Calculated properties

According to r²SCAN+rVV10, the H interstitial near the amorphous HfO2/monolayer WSe2 interface (0.4 Å into the monolayer WSe2 from interface 1, bonded to 1 O at charge +1, bonded to 1 Hf at charge -1, Fermi level at the VBM of monolayer WSe2, against H2 molecules) (remark: one site in one model; not checked against measurements) has a formation energy (charge 0) of 1.82 eV.

According to r²SCAN+rVV10//rev-vdW-DF2, cyclo[CH(SiI)CHCHCHCH] adsorbed on Co/Si-terminated CoSi(100) (remark: the same calculation in rev-vdW-DF2 missed its lab check; the slab's lower magnetic state isn't used) has a formation energy (against HI(g), SiH4(g), CH4(g) and H2(g)) of 3.06 eV.

According to RPBE//rev-vdW-DF2, Al(N(CH3)2)Cl adsorbed on Al/Sc-terminated Al3Sc(111) (remark: the same calculation in rev-vdW-DF2 missed its lab check) has a formation energy (against Al(s), CH4(g), NH3(g), HCl(g) and H2(g)) of 0.43 eV.

At the rev-vdW-DF2 level, atomic H adsorbed on Mo(110) precovered with 2.3 PhEt per nm² (1.75 nm² cell, PhEt: ethylbenzene) (remark: this method missed its lab check on clean surfaces) shows a formation energy (against H2(g)) of -0.68 eV.

At the r²SCAN+rVV10//rev-vdW-DF2 level, Rh(cyclo[CCHCHCHCH]) adsorbed on Al/Rh-terminated RhAl(110) (remark: the same calculation in rev-vdW-DF2 missed its lab check) shows a formation energy (against Rh(s), CH4(g) and H2(g)) of 6.92 eV.

At the HSE06 (relaxed in HSE06) level, an interstitial N2 molecule in a-InGaZnO of composition In:Ga:Zn = 1:1:4 (at a site beside a void where it rests at charge 0 as an N2 molecule, with N bonded to no metal, and N bonded to no metal, Fermi level at the conduction band minimum, against N2 gas) (remark: a learned potential made the glass; not checked against measurements; without dispersion; one site in one model) shows a formation energy (charge 0) of 1.24 eV.

At the r²SCAN level, a substitutional fluorine impurity (F_O) in low-density (5.24 g cm⁻³) amorphous InGaZnO4 (at an O site originally bonded to Ga at 1.87 Å, In at 2.11 Å, In at 2.15 Å, Fermi level at the conduction band minimum, against ½F2 and ½O2) (remark: a learned potential made the glass; not checked against measurements; one site in one model) shows a formation energy (charge +1) of -0.74 eV.

At the HISS level, F_i in a-In-Ga-Zn-O (In:Ga:Zn = 2:1:1) (at a site where it rests at charge -1 as a fluoride ion, with F bonded to Zn at 1.96 Å, Zn at 2.03 Å, Fermi level at the conduction band minimum, against ½F2) (remark: a learned potential made the glass; not checked against measurements; one site in one model) shows a formation energy (charge -1) of -3.62 eV.

At the RPBE//rev-vdW-DF2 level, BH2 on Ru(0001) (remark: the same calculation in rev-vdW-DF2 missed its lab check) shows a formation energy (against BH3(g) and H2(g)) of -1.78 eV.

According to r²SCAN, the F_O defect in a-In-Ga-O (In/Ga = 2/1) (at an O site originally bonded to Ga at 1.85 Å, In at 2.17 Å, In at 2.18 Å, Ga at 2.23 Å, Fermi level at the conduction band minimum, against ½F2 and ½O2) (remark: a learned potential made the glass; not checked against measurements; one site in one model) has a formation energy (charge +1) of -0.90 eV and a formation energy (charge -1) of 1.08 eV.

At the r²SCAN+rVV10//rev-vdW-DF2 level, CH3C(C)CH3 adsorbed on the Al-terminated Al3Ti(110) surface (remark: the same calculation in rev-vdW-DF2 missed its lab check) shows a formation energy (against CH4(g) and H2(g)) of 3.83 eV.

At the RPBE//rev-vdW-DF2 level, Al(N(CH3)3) adsorbed on Ni(111) (remark: the same calculation in rev-vdW-DF2 missed its lab check) shows a formation energy (against Al(s), CH4(g), NH3(g) and H2(g)) of 2.06 eV.

At the optB88-vdW//rev-vdW-DF2 level, OH adsorbed on Ir(111) precovered with 13.6 F per nm² (1.03 nm² cell) (remark: the same calculation in rev-vdW-DF2 missed its lab check on clean surfaces) shows a formation energy (against H2O(g) and H2(g)) of -0.22 eV and a change in adsorption energy from the clean surface (positive if weaker) of -0.40 eV.

According to r²SCAN+rVV10//rev-vdW-DF2, W(C2H5)Cl5 adsorbed on W(110) (remark: the same calculation in rev-vdW-DF2 missed its lab check; some starts fell apart, so it may be short-lived) has a formation energy (against W(s), CH4(g), HCl(g) and H2(g)) of -2.83 eV.

According to HSE, a C vacancy near the interface of SiO2 on 4H-SiC(11-20) (0.8 Å into the 4H-SiC from interface 2, at a site bonded to 1 O + 3 Si, Fermi level at the VBM of 4H-SiC, against graphite) (remark: one site in one model; a charge may be bound only by the small cell; an unsure charge correction; not checked against measurements) has a formation energy (charge -3) of 8.39 eV.

According to rev-vdW-DF2, CH3CHCH(ads) on NiAl(110) with Al/Ni termination (remark: this method missed its lab check) has a formation energy (against CH4(g) and H2(g)) of 2.81 eV.